DFT results

InxGa1−xAs (x = 0.125)/In0.5625Al0.3125Ga0.125P heterostructure on In0.125Ga0.875As(001) by HSE06+SOC -> valence band offset of the first layer with respect to the second layer 0.635 eV, computed Eg(first layer) 1.05 eV
β-(AlxGa1−x)2O3 (x = 0.125)/β-(AlxGa1−x)2O3 (x = 0.75) heterostructure on β-Al1.25Ga0.75O3(010) by a dielectric-dependent hybrid+SOC (remark: this method failed a lab check: barrier for holes) -> valence band offset of the first layer with respect to the second layer 0.189 eV
InxGa1−xN (x = 0.375)/InxAl1−xN (x = 0.375) heterostructure on In0.375Ga0.625N(0001) by HSE06+SOC (remark: this method failed a lab check: barrier for holes) -> valence band offset of the first layer with respect to the second layer 0.345 eV
Ge/MgS heterostructure on GaAs(110) by HSE06+SOC -> valence band offset of the first layer with respect to the second layer 3.32 eV, computed Eg(first layer) 0.711 eV, computed Eg(second layer) 4.53 eV
BiGaO3/NaSbO3 heterostructure on CaTiO3(001) by a dielectric-dependent hybrid+SOC -> valence band offset of the first layer with respect to the second layer 1.91 eV, computed Eg(first layer) 3.41 eV, computed Eg(second layer) 3.94 eV
β-Ga2O3/β-Al0.75In0.5Ga0.75O3 heterostructure on β-Ga2O3(−201) by a dielectric-dependent hybrid+SOC (remark: this method failed a lab check: barrier for holes) -> valence band offset of the first layer with respect to the second layer -0.261 eV
AgNbO3/NaSbO3 on SrTiO3(001) by a dielectric-dependent hybrid+SOC -> valence band offset of the first layer with respect to the second layer 1.57 eV, computed Eg(first layer) 2.18 eV, computed Eg(second layer) 3.31 eV
Al0.375Ga0.625N/In0.125Ga0.875N on Al0.375Ga0.625N(0001) by HSE06+SOC (remark: this method failed a lab check: barrier for holes) -> valence band offset of the first layer with respect to the second layer -0.486 eV
Si1−xGex (x = 0.90625)/GaAs heterostructure on GaAs(110) by HSE06+SOC -> valence band offset of the first layer with respect to the second layer 0.533 eV, computed Eg(first layer) 0.745 eV, computed Eg(second layer) 1.30 eV
In0.375Al0.625P0.9375Sb0.0625/ZnSe0.375Te0.625 on In0.3125Ga0.6875As(110) by HSE06+SOC -> valence band offset of the first layer with respect to the second layer -0.256 eV, computed Eg(first layer) 1.83 eV, computed Eg(second layer) 1.84 eV
SrZrxHf1−xO3 (x = 0.5)/Ba0.5Ca0.5Sn0.75Ti0.25O3 heterostructure on Sr0.5Pb0.5SnO3(001) by a dielectric-dependent hybrid+SOC -> valence band offset of the first layer with respect to the second layer -0.0344 eV, computed Eg(first layer) 6.15 eV, computed Eg(second layer) 4.76 eV
β-Al0.5In0.25Ga1.25O3/β-Al1.5In0.25Ga0.25O3 heterostructure on β-Al0.5In0.25Ga1.25O3(001) by a dielectric-dependent hybrid+SOC (remark: this method failed a lab check: barrier for holes) -> valence band offset of the first layer with respect to the second layer 0.399 eV
KNbO3/PbTiO3 heterostructure on KNbO3(001) by a dielectric-dependent hybrid+SOC -> valence band offset of the first layer with respect to the second layer -1.00 eV, computed Eg(first layer) 2.89 eV, computed Eg(second layer) 2.36 eV
InxGa1−xN (x = 0.125)/InxGa1−xN (x = 0.25) heterostructure on In0.125Ga0.875N(0001) by HSE06+SOC (remark: this method failed a lab check: barrier for holes) -> valence band offset of the first layer with respect to the second layer -0.111 eV
Zn0.9375Cd0.0625S0.25Se0.75/AlP heterostructure on GaAs0.1875P0.8125(110) by HSE06+SOC -> valence band offset of the first layer with respect to the second layer 0.0569 eV, computed Eg(first layer) 2.41 eV, computed Eg(second layer) 2.24 eV
PbSnO3/BaZrxGe1−xO3 (x = 0.75) heterostructure on NdScO3(001) by a dielectric-dependent hybrid+SOC -> valence band offset of the first layer with respect to the second layer 0.860 eV, computed Eg(first layer) 3.06 eV, computed Eg(second layer) 5.54 eV
La0.5Bi0.5Al0.25Sc0.75O3/NaSbO3 heterostructure on NaNbO3(001) by a dielectric-dependent hybrid+SOC -> valence band offset of the first layer with respect to the second layer 1.66 eV, computed Eg(first layer) 3.59 eV, computed Eg(second layer) 3.48 eV
AlxGa1−xN (x = 0.625)/AlxGa1−xN (x = 0.75) heterostructure on Al0.3125Ga0.6875N(0001) by HSE06+SOC (remark: this method failed a lab check: barrier for holes) -> valence band offset of the first layer with respect to the second layer 0.0542 eV
NaSbO3/BiAl0.5Sc0.5O3 on LaAl0.5Sc0.5O3(001) by a dielectric-dependent hybrid+SOC -> valence band offset of the first layer with respect to the second layer -1.61 eV, computed Eg(first layer) 3.17 eV, computed Eg(second layer) 3.11 eV
In0.8125Ga0.1875As/In0.1875Al0.8125As0.5Sb0.5 on In0.75Al0.25As(001) by HSE06+SOC -> valence band offset of the first layer with respect to the second layer 0.0119 eV, computed Eg(first layer) 0.406 eV
β-(AlxGa1−x)2O3 (x = 0.125)/β-(AlxGa1−x)2O3 (x = 0.75) heterostructure on β-Al0.5Ga1.5O3(001) by a dielectric-dependent hybrid+SOC (remark: this method failed a lab check: barrier for holes) -> valence band offset of the first layer with respect to the second layer 0.274 eV
LaScO3/CaSnO3 heterostructure on LaScO3(001) by a dielectric-dependent hybrid+SOC -> valence band offset of the first layer with respect to the second layer 0.688 eV, computed Eg(first layer) 6.17 eV, computed Eg(second layer) 4.53 eV
PbHf0.25Ti0.75O3/CaSnO3 on BaHf0.25Ti0.75O3(001) by a dielectric-dependent hybrid+SOC -> valence band offset of the first layer with respect to the second layer 1.74 eV, computed Eg(first layer) 2.48 eV, computed Eg(second layer) 4.60 eV
InP/Ge heterostructure on In0.75Ga0.25P(110) by HSE06+SOC -> valence band offset of the first layer with respect to the second layer -0.912 eV, computed Eg(first layer) 1.43 eV, computed Eg(second layer) 0.281 eV; vs experiment: the interface of Ge with InP: valence band offset = 0.64 eV (Ge's edge is the higher, (110) face, amorphous Ge on InP(110), photoemission)
InxAl1−xP (x = 0.625)/Zn0.75Mg0.25Se0.875Te0.125 heterostructure on In0.25Ga0.75As(110) by HSE06+SOC -> valence band offset of the first layer with respect to the second layer 0.247 eV, computed Eg(first layer) 2.17 eV, computed Eg(second layer) 2.25 eV
β-Al0.25In0.25Ga1.5O3/β-(AlxGa1−x)2O3 (x = 0.375) heterostructure on β-Ga2O3(010) by a dielectric-dependent hybrid+SOC (remark: this method failed a lab check: barrier for holes) -> valence band offset of the first layer with respect to the second layer 0.00791 eV
InxGa1−xAs (x = 0.3125)/Al0.5Ga0.5As0.5Sb0.5 heterostructure on In0.375Al0.625As(001) by HSE06+SOC -> valence band offset of the first layer with respect to the second layer -0.204 eV, computed Eg(first layer) 0.719 eV
AlxGa1−xAs (x = 0.3125)/ZnSe heterostructure on GaAs(110) by HSE06+SOC -> valence band offset of the first layer with respect to the second layer 0.824 eV, computed Eg(first layer) 1.72 eV, computed Eg(second layer) 2.32 eV
AlxGa1−xN (x = 0.6875)/GaN heterostructure on GaN(0001) by HSE06+SOC (remark: this method failed a lab check: barrier for holes) -> valence band offset of the first layer with respect to the second layer -0.410 eV
In0.375Al0.625As0.75P0.25/In0.5Al0.5As0.3125P0.6875 on InP(001) by HSE06+SOC -> valence band offset of the first layer with respect to the second layer 0.118 eV, computed Eg(first layer) 1.75 eV
PbSnO3/KTaO3 heterostructure on KTaO3(001) by a dielectric-dependent hybrid+SOC -> valence band offset of the first layer with respect to the second layer 0.569 eV, computed Eg(first layer) 3.18 eV, computed Eg(second layer) 3.77 eV
β-Ga2O3/β-AlGaO3 heterostructure on β-Al0.5Ga1.5O3(001) by a dielectric-dependent hybrid+SOC (remark: this method failed a lab check: barrier for holes) -> valence band offset of the first layer with respect to the second layer 0.0957 eV